{"formula": "UPtSb", "sg": "No. 194", "xc": "HSE06", "calculated E_gap [eV]": 0.0}
{"formula": "Ag9Cu3Sn4", "sg": "No. 6", "case": "-1.5% biaxial strain in the (010) plane", "xc": "SevenNet-0 (machine-learned potential)", "atomic volume [Å^3/atom]": 18}
{"formula": "Ru3AlCo3", "sg": "R3m", "xc": "PBEsol", "remark": "not the ground state", "lattice parameter along the a axis [Å]": 2.631, "cell length c [Å]": 42.95, "density ρ [g/cc]": 9.807, "⟨dNN⟩ [Å]": 2.518, "shortest center-to-vertex distance in the Al coordination polyhedron [Å]": 2.607, "d_max from Al to its first coordination shell [Å]": 2.631}
{"formula": "Sc4Te3Se", "sg": "No. 65", "case": "Imma order with 42% unlike pairs", "xc": "PET-MAD-S 1.6 (machine-learned potential)", "atomic volume [Å^3/atom]": 24}
{"formula": "C12H32N2Se9", "sg": "No. 5", "xc": "r2SCAN+D3(BJ)", "atomic volume [Å^3/atom]": 13}
{"formula": "bismuth niobate (BiNbO4)", "sg": "No. 141", "xc": "r2SCAN", "remark": "doubtful: two programs disagree under PBEsol", "E_form [eV atom⁻¹]": -2.2}
{"formula": "Ni2CoAl4", "sg": "No. 166", "xc": "MACE-MPA-0 (machine-learned potential)", "remark": "doubtful: it relaxed to a cell whose proportions differ from the given one's by over 8%", "c44 [GPa]": 48.02, "Voigt-Reuss-Hill Poisson ratio ν_VRH": 0.420, "longitudinal acoustic velocity (polycrystalline average) [km s⁻¹]": 5.334, "aggregate shear-wave velocity VS [km s⁻¹]": 1.976, "θD from elastic constants [K]": 272.4}
{"formula": "WMo2Ni", "sg": "No. 166", "xc": "optB88-vdW", "remark": "doubtful: it includes the strain energy of another functional's geometry", "E_form [eV atom⁻¹]": 0.3}
{"formula": "V5Mo3", "sg": "No. 123", "case": "+2.4% uniaxial strain along [001]", "xc": "CHGNet 0.3.0 (machine-learned potential)", "atomic volume [Å^3/atom]": 14}
{"formula": "GdSn3", "sg": "P4/mmm", "case": "-0.5% uniaxial strain along [110]", "xc": "MS0", "magnetic moment [μB/atom]": 0.0}
{"formula": "MgLuNi2P2", "sg": "No. 164", "xc": "r2SCAN", "E_form [eV atom⁻¹]": -1.0}
{"formula": "VAu4", "sg": "No. 12", "xc": "PBEsol+DMFT", "long-time d-shell moment in the paramagnet (maximum over sites) [μ_B]": 2.773, "largest unscreened (instantaneous) d-shell local moment [μ_B]": 3.094}
{"formula": "V3Pd2Pt", "sg": "No. 123", "xc": "PBEsol", "c44 [GPa]": 150.9, "Voigt-Reuss-Hill Poisson ratio ν_VRH": 0.279, "longitudinal acoustic velocity (polycrystalline average) [km s⁻¹]": 5.947, "aggregate shear-wave velocity VS [km s⁻¹]": 3.293, "θD from elastic constants [K]": 456.8}
{"formula": "K3ScH2F4", "sg": "No. 12", "xc": "r2SCAN+rVV10", "atomic volume [Å^3/atom]": 17}
{"formula": "Pd2CuGa", "sg": "No. 123", "case": "+0.8% biaxial strain in the (001) plane", "xc": "PET-OMat-S (machine-learned potential)", "atomic volume [Å^3/atom]": 14}
{"formula": "C14H12N2O4", "sg": "No. 2", "xc": "r2SCAN+D3(BJ)", "remark": "doubtful", "mh* (harmonic average over directions) [m0]": 3.736}
{"formula": "NbTe2", "sg": "P-6m2", "case": "-3% uniaxial strain along [1-100], other dimensions held", "xc": "HISS", "electronic DOS in a window of about ±0.4 eV centered on the Fermi energy [states/eV per atom]": 0.625}
{"formula": "Cs2PuO2Br4", "sg": "No. 12", "xc": "SevenNet-0 (machine-learned potential)", "lowest zone-center optical phonon frequency (negative if imaginary) [cm^-1]": 25.53}
{"formula": "Ni2BrCl3", "sg": "No. 1", "case": "P1 order with 36% unlike pairs", "xc": "SevenNet-0 (machine-learned potential)", "remark": "doubtful: it includes the strain energy of another functional's geometry", "E_form [eV atom⁻¹]": -0.5}
{"formula": "Pb2Ge2SSe3", "sg": "I4/mmm", "case": "at 4 GPa", "xc": "PBEsol", "atomic volume [Å^3/atom]": 23}
{"formula": "AuGaClBr3", "sg": "No. 1", "xc": "HSE06", "calculated smallest valence-to-conduction band gap at the same k-point [eV]": 4.446, "mh* (harmonic average over directions) [m0]": 1.036}
{"formula": "KAlSe2", "sg": "No. 140", "case": "+2.4% biaxial strain in the (001) plane", "xc": "r2SCAN", "mh* (harmonic average over directions) [m0]": 1.314, "optical transition energy (median) [eV]": 6.637, "E_strained − E_unstrained [meV/atom]": 4.944, "mean biaxial stress (tension positive) [GPa]": 1.243}
{"formula": "AgAuS", "sg": "No. 15", "xc": "r2SCAN+D3(BJ)", "E_form [eV atom⁻¹]": -0.1}
{"formula": "MgYRh2Ga2", "sg": "No. 164", "xc": "WC", "electronic DOS in a window of about ±0.2 eV centered on the Fermi energy [states/eV per atom]": 0.346}